First-principles data

According to r2SCAN, K2TlCo8Te8 [P4/mmm, #123] has a magnetic moment of 0.00 Bohr magnetons per atom.